Computed values

compound  theory  remark  result
oxygen vacancy in amorphous indium–hafnium oxide (In:Hf atomic ratio 5:1)  DD-PBE0  a learned potential made the glass; not checked against measurements; only 8 of 24 sites gave a value; in r2SCAN it would probably ionise first at most sites; a larger cell would probably lower r2SCAN's barrier at most sites  SD over sites of the lowest one-hop vacancy diffusion barrier, charge state 0 0.40 eV
a-In-Zn-O (In:Zn = 1:1) containing an Cl_i defect  HSE06 (relaxed in HSE06)  a learned potential made the glass; not checked against measurements; a lower hop is often missed; one hop doesn't show how mobile it is  σ(E_m,min) over sites, Cl single hop, q = -1 0.69 eV